Calculated properties

| Compound | Theory | Remark | log10 of the rate constant of the forward reaction in s⁻¹ at 200 °C | log10 of the rate constant of the forward reaction in s⁻¹ at 300 °C | log10 of the rate constant of the forward reaction in s⁻¹ at 400 °C | log10 of the reverse rate coefficient in s⁻¹ per surface site at 300 °C, for unit coverages of the reacting species |
|---|---|---|---|---|---|---|
| CH3NH* → CH3* + NH* on Al/Ni-terminated NiAl(110) | harmonic transition-state theory on r2SCAN+rVV10//rev-vdW-DF2 | the same calculation in rev-vdW-DF2 missed its lab check on barriers | -4.1 | -1.1 | 1.1 | -4.0 |
| CH3CH* dissociation to CH2CH* + H* at the (321) surface of molybdenum | harmonic transition-state theory on r2SCAN+rVV10//rev-vdW-DF2 | the same calculation in rev-vdW-DF2 missed its lab check on barriers | 11.8 | 12.0 | 12.2 | 3.1 |